LaPt, (110) film, about 13 Å thick | PBEsol+U | N(E) within ~0.2 eV of E_F 0.545 states/eV per atom
MoWCo4Ni2 [Cmmm] | rev-vdW-DF2 | V/N 11.5 Å³ per atom
YPt4Ge, (001)-cut slab, film thickness ~14 Å, plane indexed on the ordered lattice, Lu replacing the outermost Y atoms | r2SCAN meta-GGA | workfunction 4.06 eV
YbPt3 [Pm-3m], Ir-on-Pt substitution (Ir_Pt), substitution level 1/24 | MS1 (remark: doubtful: it includes the strain energy of another functional's geometry) | substitutional energy 1.08 eV
TaNb9 [P4/mmm], (1 0 1)-oriented surface, thickness t = 9.6 Å | AM05 (remark: doubtful: it includes the strain energy of another functional's geometry) | surface energy γ 2.74 J m-2
Mo5Sb4 [I4/m] | HSEsol | N(E) within ~0.4 eV of E_F 0.428 states/eV per atom
Zr3Co2Ga4 [C2/m] | DFT (PBEsol) | formation enthalpy -0.57 eV atom⁻¹
Rb2ZrF6 [P-3m1], O-on-F substitution (O_F), substitution level 1/18 | r2SCAN meta-GGA | calculated occupied-unoccupied gap 2.052 eV
Y4SiPTe2 [P2/m], Sn-on-Si substitution (Sn_Si), substitution level 1/4 | DFT-LDA | N(E) within ~0.4 eV of E_F 0.294 states/eV per atom
SrYAu2Zn2 [P-3m1], (11-20)-oriented surface, thickness t = 4.5 Å | HSEsol | workfunction 3.60 eV
VIrCoAl [F-43m] | r2SCAN meta-GGA | unit-cell parameter a 5.915 angstrom
wurtzite CdS [P63mc], Zr substituting for Cd, 1 in 18 | HSE06 hybrid DFT (remark: doubtful: the moment doesn't fit the electron count, so bands are partly filled on this k-mesh) | calculated max. energy gap near E_F 2.310 eV | calculated occupied-unoccupied gap 0.000 eV | net spin magnetisation per cell 1.75 μ_B | largest on-site spin moment 1.051 μ_B; vs measured: undoped CdS (greenockite, P63mc): band gap 2.4 eV